Calculated properties

the reaction Rh(MeCp)(chd)* → Rh(MeCp)* + chd* on Rh(100) (chd: 1,3-cyclohexadiene) was studied in r²SCAN+rVV10//rev-vdW-DF2 (remark: the same calculation in rev-vdW-DF2 missed its lab check; an adsorbed state has a lower form, perhaps behind a barrier; the path may rise further; only an estimate, as no saddle converged), where its activation barrier relative to the adsorbed reactant equals 0.47 eV. bond scission in SiHI$_{2}$* yielding SiI$_{2}$* + H* on Si-terminated HfSi(210) (axes chosen so that b < c < a) was studied in r²SCAN+rVV10//rev-vdW-DF2 (remark: the same calculation in rev-vdW-DF2 missed its lab check; an adsorbate has partly split), where its activation barrier relative to the adsorbed reactant equals 0.55 eV. Within rev-vdW-DF2, the decomposition of surface-bound CH$_{3}$CH$_{2}$OH to surface-bound CH$_{3}$CH$_{2}$O and H on Ir(111) with 2.9 coadsorbed PF$_{3}$ per nm² (simulation cell of 1.03 nm² in the surface plane) (remark: this method missed its lab check on clean surfaces' barriers) is found to have an activation barrier relative to the adsorbed reactant of 0.70 eV, a reverse activation barrier from the separately adsorbed products of 0.50 eV and a transition-state energy relative to that on the clean surface, both referenced to the gas phase of -0.07 eV. Within RPBE//rev-vdW-DF2, MoOCl$_{3}$(a) → MoCl$_{3}$(a) + O(a) on the Mo(110) surface with a preadsorbed hydrogen density of 10.7 atoms/nm² (simulation cell of 1.12 nm² in the surface plane) (remark: it may split as it lands) is found to have an activation barrier relative to the adsorbed reactant of 0.23 eV. Within optB88-vdW//rev-vdW-DF2, ZnF$_{2}$* dissociation to ZnF* + F* at the (111) surface of platinum (remark: the same calculation in rev-vdW-DF2 missed its lab check) is found to have an activation barrier relative to the adsorbed reactant of 0.31 eV and an energy of the activated complex relative to the reactant in the gas phase of -0.81 eV. Within optB88-vdW//rev-vdW-DF2, the reaction CoCp(CO)2* → CoCp(CO)* + CO* on Si-terminated CoSi2(111) precovered with 16.1 Si per nm² (simulation cell of 1.49 nm² in the surface plane) (remark: the same calculation in rev-vdW-DF2 missed its lab check on clean surfaces' barriers) is found to have an activation barrier relative to the adsorbed reactant of 0.82 eV, an energy of the activated complex relative to the reactant in the gas phase of -0.14 eV and a transition-state energy relative to that on the clean surface, both referenced to the gas phase of 0.30 eV. the reaction Al(N(CH3)2)2(dmap)* → Al(N(CH3)2)(dmap)* + N(CH3)2* on Al-terminated Ni2Al3(10-11) (dmap: 1-dimethylamino-2-propoxide) was studied in rev-vdW-DF2 (remark: this method missed its lab check; the barrier may be far too high, as the path may not begin at the reactant's lowest pose), where its activation barrier relative to the adsorbed reactant equals 1.05 eV and its energy of the activated complex relative to the reactant in the gas phase equals -1.99 eV. the reaction Ni(iPr-dad)2* → Ni(iPr-dad)* + iPr-dad* on Ni(111) (iPr-dad: 1,4-diisopropyl-1,4-diazabutadiene) was studied in r²SCAN+rVV10//rev-vdW-DF2 (remark: the same calculation in rev-vdW-DF2 missed its lab check; the barrier may be far too high, as the path may not begin at the reactant's lowest pose; DFT didn't follow the whole path), where its activation barrier relative to the adsorbed reactant equals 1.74 eV and its energy of the activated complex relative to the reactant in the gas phase equals -1.93 eV. the reaction CH3CH2OH* → CH3CH2O* + H* on Ru(0001) precovered with 1.9 chd per nm² (1.59 nm² cell, chd: 1,3-cyclohexadiene) was studied in r²SCAN+rVV10//rev-vdW-DF2 (remark: the same calculation in rev-vdW-DF2 missed its lab check on clean surfaces' barriers), where its activation barrier relative to the adsorbed reactant equals 0.58 eV and its reverse activation barrier from the separately adsorbed products equals 1.50 eV. Within rev-vdW-DF2, the reaction Al(CH3)3* → Al(CH3)2* + CH3* on Al-terminated RuAl(100) precovered with 1.2 (EtCp) per nm² (simulation cell of 1.61 nm² in the surface plane) (remark: this method missed its lab check on clean surfaces' barriers; the barrier may be too high, as the path starts above the reactants' lowest state; the saddle has no imaginary mode on a rigid slab; the layer rearranges into a higher form than its reference, and a lower one may exist; the search may have missed a lower arrangement of the layer) is found to have an activation barrier relative to the adsorbed reactant of 0.50 eV and an energy of the activated complex relative to the reactant in the gas phase of -0.94 eV. Within optB88-vdW//rev-vdW-DF2, the reaction Si2H6* → 2 SiH3* on Ni/Si-terminated NiSi(111) precovered with 1.9 acac per nm² (1.54 nm² cell, acac: acetylacetonate) (remark: the same calculation in rev-vdW-DF2 missed its lab check on clean surfaces' barriers; the path may rise further; only an estimate, as no saddle converged) is found to have an activation barrier relative to the adsorbed reactant of 0.62 eV, a reverse activation barrier from the separately adsorbed products of 1.73 eV and an energy of the activated complex relative to the reactant in the gas phase of 0.03 eV. Within optB88-vdW//rev-vdW-DF2, the reaction Al(acac)Cl* → AlCl* + acac* on Al-terminated NiAl(100) (acac: acetylacetonate) (remark: the same calculation in rev-vdW-DF2 missed its lab check; the saddle has no imaginary mode on a rigid slab) is found to have an activation barrier relative to the adsorbed reactant of 1.03 eV. Within optB88-vdW//rev-vdW-DF2, the elementary step CH$_{2}$CO(ads) → CH$_{2}$(ads) + CO(ads) on MnP-structured RhSi(011) (cell axes b < a < c) terminated by Si, at Si precoverage of 15.2 nm⁻² (simulation cell of 1.58 nm² in the surface plane) (remark: the same calculation in rev-vdW-DF2 missed its lab check on clean surfaces' barriers) is found to have an activation barrier relative to the adsorbed reactant of 1.88 eV and an energy of the activated complex relative to the reactant in the gas phase of -0.08 eV. the elementary step CH$_{3}$C* → CH$_{3}$* + C* on an Mo/Si-terminated tetragonal MoSi$_{2}$(110) slab was studied in RPBE//rev-vdW-DF2, where its activation barrier relative to the adsorbed reactant equals 2.03 eV. the reaction CO* → C* + O* on Al/Cu-terminated η2-CuAl(001) (axes b < c < a) was studied in rev-vdW-DF2 (remark: this method missed its lab check; the surface itself rearranges), where its activation barrier relative to the adsorbed reactant equals 0.89 eV and its energy of the activated complex relative to the reactant in the gas phase equals 0.13 eV. Within optB88-vdW//rev-vdW-DF2, the reaction CuO(iPr-amd)* → CuO* + iPr-amd* on Cu(111) (iPr-amd: N,N'-diisopropylacetamidinate) (remark: the same calculation in rev-vdW-DF2 missed its lab check; the saddle has no imaginary mode on a rigid slab) is found to have an activation barrier relative to the adsorbed reactant of 0.90 eV.